Calculated properties

We ran PET-OMat-S (machine-learned potential) on CuAl2-type In$_2$Cu and found that its volume is 20.4 Å³ per atom. When 4Hb-TaS$_2$ (P6$_3$/mmc) (+1% biaxial strain in the (0001) plane, other dimensions held) is calculated with HSEsol, the density of states within about 0.4 eV of the Fermi level is 0.446 states/eV per atom. When the titanium manganese tin oxide TiMnSn$_2$O$_8$ (Immm) is calculated with DFT-LDA (remark: doubtful: it includes the strain energy of another functional's geometry), the formation energy is -2.23 eV per atom. When ordered Ga$_{0.4}$In$_{0.6}$N (R3m) is calculated with r2SCAN+D3(BJ)-ATM (remark: doubtful: it includes the strain energy of another functional's geometry), the formation energy is -0.27 eV per atom.